First-principles data

[r2SCAN] amorphous InGaZnO4 (cooled at 270 K/ps), O atom (bonded to 2 Ga and 1 Zn; 2.90 Å from the defect) at an O vacancy (charge +2; the missing O was bonded to 1 In, 1 Ga and 2 Zn; nearest metals In at 2.2 Å, Ga at 2.4 Å, Zn at 2.4 Å, Zn at 2.5 Å and In at 3.6 Å) (remark: such values missed their lab check; a learned potential made the glass): quadrupole coupling C_Q of ¹⁷O = 5.20 MHz, field-gradient asymmetry η = 0.83